First-principles data

r2SCAN run on amorphous indium gallium zinc oxide with an atomic ratio of In:Ga:Zn = 5:1:3, O atom (bonded to 2 Ga and 1 Zn; 3.90 Å from the defect) at interstitial H (charge -1; as H on metal; nearest metals Zn at 1.7 Å, In at 1.9 Å, Zn at 2.5 Å, Ga at 2.9 Å and In at 3.2 Å) (remark: such values missed their lab check; a learned potential made the glass; usually not the lowest form at this charge) finished: ¹⁷O NMR quadrupolar coupling parameter C_Q = 3.33 MHz, quadrupole asymmetry parameter η = 0.53